Calculated properties

CaNiZnAl2 (space group No. 107) by DFT-PBEsol → incompressibility 77 GPa
LiCuInAlTeS3 (space group No. 1) by PET-OMAD-S+D3(BJ) (machine-learned potential) → incompressibility 57 GPa
Y3Sc2AlN6 (space group No. 12) by DFT-PBEsol → incompressibility 186 GPa
Al2SSe2 (space group No. 44) by PET-MAD-S 1.6+D3(BJ) (machine-learned potential) → incompressibility 37 GPa
Ga2Al2As2PSb (space group No. 3) by PET-OMAD-S (machine-learned potential) → incompressibility 64 GPa
AgAlTe2 (space group I-42d) by DFT-PBEsol → incompressibility 50 GPa
GaAl4Sb5 (space group I-4) by DFT-PBEsol → incompressibility 53 GPa
Ti3Pt3SnSi2 (space group No. 44) by PET-OMat-S (machine-learned potential) → incompressibility 153 GPa
Na3Tl2InO6 (space group No. 12) by DFT-PBEsol → incompressibility 88 GPa
ZnVGe (space group P4/nmm) by SevenNet-l3i5 (machine-learned potential) → incompressibility 117 GPa
BaCoRhGe2 (space group No. 119) by DFT-PBEsol → incompressibility 73 GPa
ZnLa2SiO6 (space group No. 148) by MACE-MPA-0 (machine-learned potential) → incompressibility 166 GPa
YNi4Cu (space group No. 216) by DFT-HSE06 → incompressibility 146 GPa
Ti2WCu (space group No. 123) by DFT-r2SCAN → incompressibility 160 GPa
IrAu3 (space group No. 139) by PET-MAD-S 1.6 (machine-learned potential) → incompressibility 180 GPa
Zr4GeC2As (space group No. 187) by DFT-PBEsol → incompressibility 162 GPa
ordered Mg0.8Zn0.2O (space group No. 166) by rigid-ion Morse (force field) → incompressibility 172 GPa
TiNb2B4 (space group No. 71) by DFT-PBEsol → incompressibility 274 GPa
Al2STe2 (space group No. 44) by DFT-PBEsol → incompressibility 25 GPa
BeMn3Te4 (space group No. 8) by DFT-PBEsol → incompressibility 42 GPa
Nb5C2N3 (space group No. 187) by PET-OMat-S (machine-learned potential) → incompressibility 293 GPa
CaAuZn2Sn (space group No. 107) by SevenNet-l3i5 (machine-learned potential) → incompressibility 52 GPa
InRhF6 (space group No. 148) by DFT-HSE06 → incompressibility 30 GPa
NbTi2Mo3 (space group No. 38) by PET-OMAD-S (machine-learned potential) → incompressibility 171 GPa